Computed values

compound	space group	case	functional	bulk modulus [GPa]	lab value
SnGeSi14	P-42m	-	GFN1-xTB (tight binding)	83	-
fluorite-type PtSn2	-	-	PBE	92	-
Co9Cu5	P3m1	-	EAM (force field)	154	-
CoSn	Pm-3m	-	LDA	155	-
Na7AgB4O10	P1	-	MACE-MPA-0 (machine-learned potential)	50	-
AlYO3	P3m1	-	SevenNet-l3i5 (machine-learned potential)	84	AlYO3 (GdFeO3-type perovskite, Pnma): bulk modulus 192 GPa (isothermal, from high-pressure compression)
MgCdHgS3	P3m1	-	PBEsol	59	-
Ge3Sn	P-4m2	-	PET-MAD-S 1.6 (machine-learned potential)	54	-
Ir2PtNiSi4	Pm	-	PET-OMat-S (machine-learned potential)	189	-
AuInSTe	R3m	-	PET-OMAD-S (machine-learned potential)	46	-
TiIr3O8	Cmmm	-	SevenNet-0 (machine-learned potential)	246	-
Al2AsBi	P3m1	on the lattice of Al2AsSb	LDA	67	-
Heusler Co2MnSi	-	-	PET-OMat-S (machine-learned potential)	209	-
GaBAsSb	R3m	-	PET-OMat-S (machine-learned potential)	74	-
Sc4AlN5	I4/mmm	-	PET-MAD-S 1.6+D3(BJ) (machine-learned potential)	210	-
WMoTe4	P-6m2	-	r²SCAN+rVV10	40	-
Pb3SnS4	P4/mmm	-	PBE	51	-
Ta2WN3	R32	-	r2SCAN	373	-
AgPb	Pm-3m	-	vdW-DF-C09	70	-
LaTiSc2O6	P-3m1	-	SevenNet-0 (machine-learned potential)	140	-
B2 YAu	Pm-3m	-	AM05	104	-
WMoO6	P4/mmm	-	PET-OMat-S (machine-learned potential)	206	-
HfSO5	Pnma	-	SevenNet-0 (machine-learned potential)	114	-
Sn2PbSi	R3m	-	PET-OMat-S (machine-learned potential)	37	-